1. a shorted capacitor of tetragonal (P4mm) BaTiO3 (001) on SrO-ended SrRuO3(001) and under Ag(001), 17 cation planes thick, ending in TiO2, cubic perovskite SrRuO3 and fcc Ag strained to fit the film, abrupt single-domain model, polarized away from the top interface, reached by spontaneous reversal from the opposite polarity, at the interface that the polarization points toward: r²SCAN+rVV10 (remark: not checked against measurements) areal density of contacts from the film's Ti to the electrode's O 6.4 per nm², shortest length of contacts from the film's Ti to the electrode's O 1.81 Å, mean length of contacts from the film's Ti to the electrode's O 1.81 Å, areal density of contacts from the film's O to the electrode's Sr 25.4 per nm², shortest length of contacts from the film's O to the electrode's Sr 2.85 Å, mean length of contacts from the film's O to the electrode's Sr 2.85 Å